Formula & Symmetry & Case & Functional & Remark & Result & experiment \\
\hline
zinc sulfide (ZnS) & Cm, monoclinic & point defect S$_\text{Zn}^{0}$ (site 5 of 5), 30-site supercell & r2SCAN & - & average outward movement of the atoms coordinating the defect site 0.132 Å; greatest distance moved by any host atom 0.235 Å & - \\
Ca2N & R-3m & (11-20) surface, 7.2 Å film & PBE & - & average nearest-neighbour interatomic distance 2.242 Å; film thickness t from the outermost nuclear positions 5.428 Å; min. internuclear distance 2.194 Å & - \\
Br$_{3}$Cs$_{2}$I$_{3}$Mg$_{2}$ & Pm, monoclinic & - & MACE-MPA-0 (machine-learned potential) & - & atomic volume 39.3 A^3/atom & - \\
SnHfZr2Te8 & P2/m, monoclinic & 2D slab, 2 ML & PBE+D3(BJ) & - & average nearest-neighbour interatomic distance 2.878 Å; thickness excluding van der Waals radii 10.22 Å; average spacing between neighboring layers 6.598 Å & - \\
InAs & R-3m & Fe substituting for In, under +0.8% of biaxial strain in the (111) plane, 1 in 16 & PBEsol & doubtful: the k-mesh, or the interpolation on it, may be too coarse & electronic density of states near the Fermi level (within about 0.4 eV) 0.523 states/eV per atom & - \\
Bi$_{2}$BrCd$_{2}$IS$_{4}$ & Cm, monoclinic & - & LDA & - & theoretical band gap 1.53 eV & - \\
O$_{6}$PbSrTi$_{2}$ & P4mm, tetragonal & point defect Bi$_\text{Ti}$ (site 2 of 2), doped with 25% bismuth & PBE & doubtful: the moment doesn't fit the electron count, so bands are partly filled on this k-mesh & total spin magnetic moment of the cell 0.655 μ_B; maximum spin magnetic moment on a single atom 0.126 μ_B & - \\
orthorhombic tridymite (silica) & C222$_{1}$, orthorhombic & (110) face, 4.4 Å thick film & LDA & - & EA 3.39 eV & SiO2 (amorphous): electron affinity = 0.9 eV (298 K) \\
Ge3SSeTe & Cm, monoclinic & (010)-oriented surface, slab thickness = 7.9 Å & SCAN & - & EA 4.12 eV & - \\
GeS$_{8}$Sn$_{3}$ & I-42m, tetragonal & - & PBE+D3(BJ) & - & atomic volume 24.6 A^3/atom & - \\
TiTaMo6 & P4/mmm & Pb substituting for Ti, 1 in 4 & MACE-MPA-0 (machine-learned potential) & - & ΔE$_{sub}$ 2.98 eV & - \\
MgO$_{2}$S$_{3}$Zn$_{4}$ & Imm2, orthorhombic & - & PBEsol & doubtful & mean electronic dielectric constant ε$_{∞}$ 5.651; isotropically averaged refractive index n(λ → ∞) 2.377 & - \\